Computed values

Si(OH)₃–CH₃ + OH⁻(aq) (Si–C cleavage, low-k SiCOH cluster model), no further explicit waters, etchant at 1 mol/L, associative path by ωB97M-V/C-PCM//B3LYP-D4 (remark: this method missed its lab check; with so few waters the separated reactants lie too high, so the etchant seems too reactive) → Gibbs energy of the reactant complex relative to the separated reactants (25 °C) -60.9 kJ/mol, Gibbs energy of the first transition state relative to the separated reactants (Si-O forms, 25 °C) -7.3 kJ/mol, Gibbs energy of the intermediate relative to the separated reactants (adduct, 25 °C) -31.0 kJ/mol, Gibbs energy of the second transition state relative to the separated reactants (Si-C breaks and H transfer, 25 °C) 38.8 kJ/mol, Gibbs energy of the product complex relative to the separated reactants (25 °C) -139.8 kJ/mol